Simulation summary

Au2ThBr4Cl2 (P42/mnm)
functional: r2SCAN+rVV10
net moment: 0.00 μB per atom

Zn4TiMo3O12 (Cm)
functional: a fit to the RPA's screening (on r2SCAN's bands)
inverse range of the screening: 1.43 Å⁻¹

TaRh6In5 (P2/m)
functional: r2SCAN
density: 11.60 g/cm³
energy above competing phases: 4 meV/atom
cohesive energy: 4.92 eV/atom
states at Fermi level: 0.36 per eV per atom

W9TeO30 (P21/m)
functional: HSE06
energy of formation: -1.97 eV per atom

Ta2MoSi (P42/n)
functional: r2SCAN
energy above competing phases: 107 meV/atom
states at Fermi level: 0.45 per eV per atom

KZr3N4 (R-3m)
functional: r2SCAN+rVV10
energy of formation: -1.70 eV per atom

LiPb3SiSe4Br3(11-20) surface (P3m1)
functional: r2SCAN
surface energy: 0.09 J/m²

MgInAlTe4 (I-4)
functional: r2SCAN+rVV10
energy of formation: -0.65 eV per atom